Calculated properties

We ran transition-state theory on rev-vdW-DF2//r2SCAN+rVV10 on the reaction C4H9S* + H* → BuSH at a full inhibitor layer of butanethiol (bound by BuSH + OH* → C4H9S* + H2O; 3.8 per nm²) on OH-covered m-HfO$_{2}$($\bar{1}$11) (terminal hydroxyls: 2.3 nm⁻², bridging hydroxyls: 2.3 nm⁻²) (1.31 nm² periodic slab model) (remark: r2SCAN+rVV10 missed its lab check on layers' densities and losses) and found that its Arrhenius activation energy for product desorption into the gas phase at 250 °C is 1.04 eV and its base-10 logarithm of the product desorption rate constant in s⁻¹ at 250 °C is 8.0.